{"compound": "a-InGaZnO4 at a low density of 4.75 g/cm³", "system": "Zn atom (bonded to 4 O; 3.72 Å from the defect) at an O vacancy (charge 0; the missing O was bonded to 1 In, 1 Ga and 1 Zn; nearest metals In at 1.7 Å, Ga at 1.7 Å, Zn at 2.4 Å, Ga at 3.0 Å and Zn at 3.7 Å)", "method": "DFT-r2SCAN", "remark": "such values missed their lab check; a learned potential made the glass", "⁶⁷Zn quadrupolar coupling constant C_Q [MHz]": 29.2, "ηQ": 0.39}